crystal	space group	system	theory	remark	result
ordered Hf$_{0.5}$Ti$_{0.5}$Si	Cmmm, no. 65	-	r2SCAN+rVV10	-	cell volume per atom 15.9 Å³ per atom
SnPbSeTe	P4/mmm, no. 123	-	SevenNet-l3i5 (machine-learned potential)	-	cell volume per atom 31.8 Å³ per atom
SiTe$_{2}$	-	2D sheet, double layer, interlayer rotation 180°, Te at the Si top site	GGA-PBEsol	-	electronic density of states near the Fermi level (within about 0.2 eV) 0.468 states/eV per atom
BiSbSeTe$_{2}$	-	2D sheet	PBEsol+D3	doubtful	ionization energy 5.18 eV
Co$_{4}$Mn$_{2}$TiSb	P4/mmm, no. 123	1/1 superlattice	PW91	-	net magnetic moment μ 1.37 μB/atom
HfSnCl$_{8}$	P-1, no. 2	2/2 superlattice	PBE+D3(BJ)	-	cell volume per atom 27.3 Å³ per atom
GeSSe	-	sheet, two layers, parallel, S over Se	DFT-LDA	doubtful	workfunction 5.66 eV
Ta$_{2}$NbN$_{3}$	P-6, no. 174	-	SevenNet-0 (machine-learned potential)	-	elastic stiffness coefficient c$_{44}$ 107.3 GPa